DFT results

DFT (PBEsol) predicts that the (210) twin boundary in monoclinic HfO2 (remark: from thin grains and few k-points, so it can be tenths of an eV off; the two grains' band edges are offset, which narrows the gap; a lower structure may exist) has a highest filled level measured from the bulk valence band maximum of -0.01 eV and a lowest empty level relative to the bottom of the bulk conduction band of 0.04 eV.
DFT (PBEsol) gives the (530)[001] symmetric tilt CSL boundary (Σ = 17) in diamond-lattice Si (remark: from thin grains and few k-points, so it can be tenths of an eV off) a highest filled level measured from the bulk valence band maximum of -0.03 eV and a lowest empty level relative to the bottom of the bulk conduction band of 0.01 eV.
DFT (r2SCAN) predicts that the (111) twin boundary in monoclinic ZrO2 (remark: from thin grains and few k-points, so it can be tenths of an eV off; the two grains' band edges are offset, which narrows the gap) has a highest filled level measured from the bulk valence band maximum of 0.22 eV and a lowest empty level relative to the bottom of the bulk conduction band of 0.09 eV.
DFT (r2SCAN) gives the Σ9 (771)/(-5-57)[1-10] asymmetric tilt grain boundary in diamond-cubic Ge (remark: from thin grains and few k-points, so it can be tenths of an eV off; the two grains' band edges are offset, which narrows the gap; a lower structure may exist) a highest filled level measured from the bulk valence band maximum of -0.09 eV and a lowest empty level relative to the bottom of the bulk conduction band of 0.01 eV.
DFT (r2SCAN) gives the symmetric [010] tilt grain boundary on the (401) plane in rutile SnO2 (remark: from thin grains and few k-points, so it can be tenths of an eV off; the two grains' band edges are offset, which narrows the gap; a lower structure may exist) a highest filled level measured from the bulk valence band maximum of 0.45 eV and a lowest empty level relative to the bottom of the bulk conduction band of 0.00 eV.
DFT (r2SCAN) gives the Σ13 (320)[001] symmetric tilt grain boundary in rock-salt MgO (remark: from thin grains and few k-points, so it can be tenths of an eV off) a highest filled level measured from the bulk valence band maximum of 0.32 eV and a lowest empty level relative to the bottom of the bulk conduction band of -1.03 eV.
DFT (r2SCAN) predicts that the Σ5 (001) twist grain boundary in diamond-cubic C (remark: from thin grains and few k-points, so it can be tenths of an eV off) has a highest filled level measured from the bulk valence band maximum of -0.40 eV and a lowest empty level relative to the bottom of the bulk conduction band of -0.58 eV.
DFT (PBEsol) gives the (10-14) twin boundary in corundum Al2O3 (remark: from thin grains and few k-points, so it can be tenths of an eV off; the two grains' band edges are offset, which narrows the gap) a highest filled level measured from the bulk valence band maximum of 0.12 eV and a lowest empty level relative to the bottom of the bulk conduction band of -0.64 eV.